According to r2SCAN+rVV10, ordered Ga₀.₅Al₀.₅Ge₀.₅Si₀.₅As in P6₃mc has a bulk modulus of 78 GPa.
According to r2SCAN+rVV10, ScOI in Pmmn has a bulk modulus of 38 GPa.
According to r2SCAN, HfTaNb₂C₂N₂ in I4/mmm has a bulk modulus of 312 GPa.
At the r2SCAN level, RaB₆ in Pm3̄m shows a bulk modulus of 146 GPa.
According to r2SCAN, IrV₂O₆ in P4₂/mnm has a bulk modulus of 257 GPa.
According to r2SCAN+rVV10, NaZnMoO₄(OH) in Pnma has a bulk modulus of 66 GPa.
At the r2SCAN+U level, Ca₂WO₅ in Pna2₁ shows a bulk modulus of 103 GPa.
At the r2SCAN+rVV10 level, TlIn₅P₆ in P31m shows a bulk modulus of 68 GPa.
At the r2SCAN level, Ti₅ON₄ in R3̄m shows a bulk modulus of 276 GPa.
According to PBEsol, CoBe8Ga in R3m has a bulk modulus of 134 GPa.
According to r2SCAN+U, Cr16O23 in P2 has a bulk modulus of 214 GPa.
According to r2SCAN+U, CuO in I41/acd has a bulk modulus of 167 GPa.